Calculated properties

formula & symmetry & system & theory & remark & result \\
\hline
beta-trisilicon tetranitride & P63/m, No. 176 & Mg_Si–Hf_Si center, charge -1, spin 1/2, about Cs symmetry, nucleus: Si with 4 N at 1.64 to 1.77 Å, 3.43 Å from the atom with the most spin, mean of 2 alike & DD-PBE0 on HSE06 geometries & the isotropic part lacks core polarization & A_iso(²⁹Si) 3.58 MHz; anisotropic part b of the silicon-29 hyperfine interaction (where A∥ = a + 2b) -0.49 MHz \\
Ti-for-Ni substitution at the Σ11 (113)[1-10] symmetric tilt grain boundary in cubic fluorite-type NiSi2 & - & one solute atom per 0.72 nm² & PBEsol & not checked against measurements; the cut leaves faces that lie above the crystal's plain ones & change in ideal work of separation per segregant atom, Rice-Wang thermodynamic model, segregant remaining at its as-fractured site (negative if embrittling) 0.15 eV \\
aqueous cleavage of the Ti-N bond of Ti(NH2)3-NHTi(NH2)3 (a cluster model of a nitrogen-rich nitride of Ti) by H3PO4 & - & 3 further explicit waters, etchant at 1 mol/L, a path on which the metal first binds the new group & r²SCAN-D4/SMD//B3LYP-D4 & this method missed its lab check; includes the metal's uptake of water; the metal may hold too few waters; forms with a further bridge, which can be much lower, were left out & Gibbs free energy of the reactant complex relative to the separated reactants at 25 °C -447.8 kJ mol⁻¹; ΔG of TS1 for Ti-O bond formation at 25 °C with respect to the separate reactants -440.7 kJ mol⁻¹; ΔG(separated reactants → intermediate) at 25 °C, with the bond still intact and a new ligand other than water on the metal -512.7 kJ mol⁻¹; free energy of the second transition state with respect to the isolated reactants, Ti–O bond making and Ti–N bond breaking, 25 °C -466.5 kJ mol⁻¹ \\
defect complex of an oxygen vacancy and an added nitrogen atom near the a-HfO2/a-InGa3Zn2O8 heterointerface & - & 1.4 Å into the amorphous InGa3Zn2O8 from interface 1 & HSE06 & one site in one model; the glass itself may hold the carrier; the passivant doesn't stay bonded at the defect; the defect moves or rebonds away from this site; a nearby site is lower; a lower state of another sort isn't counted; includes a wider rearrangement of the stack; an unsure charge correction; its depth differs with its charge; this method missed its lab check & ε(+4/+3) − E_VBM, a-InGa3Zn2O8 2.53 eV \\